Calculated properties

PBEsol on r2SCAN geometries run on iridium oxide in P42/mnm, La atom occupying an Ir lattice site (remark: not checked against measurements) finished: heat of solution of lanthanum (references: bulk La and bulk Ir) = -3.68 eV
binary-encounter-Bethe (BEB) theory on G0W0 levels//ωB97X-D3(BJ) run on gaseous GaMe, name: methylgallium (remark: not checked against measurements) finished: Maxwellian-averaged ionization rate coefficient at an electron temperature of 2 eV = 5.6e-16 m³/s, Maxwellian-averaged ionization rate coefficient at an electron temperature of 3 eV = 3.1e-15 m³/s, Maxwellian-averaged ionization rate coefficient at an electron temperature of 5 eV = 1.5e-14 m³/s, Maxwellian-averaged ionization rate coefficient at an electron temperature of 10 eV = 6.1e-14 m³/s
r2SCAN ΔSCF on r2SCAN+rVV10 geometries run on amorphous HfO2 bearing 6.7 OH groups per square nanometer, Cl atom (in Cl2Hf; bonded to Hf; accepting an H bond from O) of the adsorbed product of the step O-H* + O-HfCl3* → (O)2HfCl2* + HCl (earlier: HfCl4 binds at O-H and loses Cl as HCl), surface coverage 0.84 nm⁻² (remark: its lab check passed, but had no case like this; one small patch, and a learned potential made the glass; the product may have lower forms) finished: Cl 2p3/2 binding energy (referenced to the vacuum level of the adsorbate-free surface, calibrated to one measured line) = 203.01 eV
optB88-vdW//rev-vdW-DF2 run on SiH3SiHSiH3 adsorbed on Si-terminated CoSi2(111) precovered with 0.7 iPr-dad per nm², 1.49 nm² cell, iPr-dad: 1,4-diisopropyl-1,4-diazabutadiene (remark: the same calculation in rev-vdW-DF2 missed its lab check on clean surfaces; a pose with a barely broken bond is lower; an adsorbed state may be short-lived) finished: formation energy (reference species: SiH4(g), H2(g)) = -1.21 eV